Simulation summary

SnPSe2 (space group P21/m) by DFT (PBEsol) → ΔHf -0.14 eV atom⁻¹
rhombohedral CoRu₆ (space group R3̄m, no. 166) by vdW-DF2 → average DOS within approximately ±0.2 eV of the Fermi level 1.216 states/eV per atom, spin polarization near EF -1.23 %, maximum local spin moment 0.823 μB
rhombohedral Br₂KTl (space group R3̄m, no. 166) by hybrid DFT (HSE06) → theoretical E_gap 4.19 eV
trigonal Al₂Cu₃PdZr₂ (space group P3m1, no. 156) by hybrid DFT (HSE06) → ΔHf -0.52 eV atom⁻¹
tetragonal Co₂LuNi (space group P4/mmm, no. 123) by DFT (r2SCAN) (remark: doubtful: it relaxed to a cell whose proportions differ from the given one's by over 8%) → net magnetic moment μ 0.68 μB per atom
tetragonal BiCuFe (space group P4/nmm, no. 129), -0.8% uniaxial strain along [001] by DFT (PBEsol) → average DOS within approximately ±0.2 eV of the Fermi level 0.407 states/eV per atom, spin polarization near EF -9.15 %, maximum local spin moment 2.458 μB, element-resolved orbital moment for the most magnetic element 0.115 μB, strain energy 0.329 meV/atom, uniaxial normal stress (compression negative) -0.668 GPa
cubic O₈Sr₆Ta (space group Fm3̄m, no. 225) by DFT (PBEsol) (remark: without LO-TO splitting) → ω_max(Γ) 512 cm^-1
monoclinic CdPbSe₆Sn₄ (space group C2/m, no. 12) by TPSS → theoretical min. direct gap 0.262 eV